Simulation summary

crystal  system  method  remark  result
amorphous InGaZnO$_4$  O atom (bonded to 2 In and 1 Ga; to 2 In and 2 Ga without the defect; 3.30 Å from the defect) at an O vacancy holding two H (charge 0; as two H on metals; the missing O was bonded to 1 Ga and 3 Zn; nearest metals Zn at 1.7 Å, Zn at 1.9 Å, Zn at 2.5 Å, Ga at 3.1 Å and In at 3.4 Å)  HSE06 on r2SCAN geometries  such values missed their lab check; a learned potential made the glass  ¹⁷O quadrupolar coupling constant C_Q 4.67 MHz
reaction Cu(hfac)2* → Cu(CF3C(O)CC(CF3)O)(hfac)* + H* on Al-terminated θ-CuAl2(001) precovered with 3.8 CH3 per nm²  1.83 nm² cell, hfac: hexafluoroacetylacetonate  harmonic transition-state theory on r2SCAN+rVV10//rev-vdW-DF2  the same calculation in rev-vdW-DF2 missed its lab check on clean surfaces' barriers; the surface itself rearranges; the search may have missed a lower arrangement of the layer; may be too fast, as any rise to the separated fragments isn't counted  decadic logarithm of the reactive sticking coefficient at 300 °C in the absence of blocking by the layer 0.0